DFT results

formula & space group & theory & ΔE_hull [meV per atom] & cohesive energy [eV atom⁻¹] & crystallographic density Dx [g/cm³] & formation energy per atom including spin-orbit coupling [eV atom⁻¹] \\
\hline
trigonal W2MoSe4S2 & P3m1 & r²SCAN+rVV10 & 21 & 5.16 & 7.64 & -0.724 \\